H2 on an otherwise clean Ru(0001) surface, molecular adsorption, coverage 0.99 nm⁻² by vdW-DF2 (remark: partly dissociated, with a bond stretched by over 18%; at best metastable, as a reacted form is lower in r2SCAN+rVV10) → closest bonding distance of adsorbate H to surface Ru 1.86 Å